Calculated properties

Task: estimate the r2SCAN result for the (110) surface of CuMnFeS4 [P4122] (ending in half a plane of Cu over Mn2Fe2S8).
Answer: work function 5.74 eV

Task: estimate the r2SCAN result for a (101̄0) slab of hexagonal YCuAl [P6̄2m, #189] (outermost layer Y, subsurface Cu).
Answer: work function 3.09 eV